Simulation summary

HSE06 hybrid DFT run on TaNiRh (C2) (remark: doubtful: the cell and its end members may not have kept one structure) finished: TaRh2–TaNi2 mixing energy (Immm endmembers as reference) = -73.60 meV per atom